{"compound": "tetragonal Mn2RuCu", "space_group": "P4/mmm", "system": "(001) facet, slab: large", "method": "RPBE", "H adsorption energy (RPBE) [eV]": -0.36, "N adsorption energy (RPBE) [eV]": -0.51, "RPBE adsorption energy difference E_ads(H) − E_ads(N) [eV]": 0.14}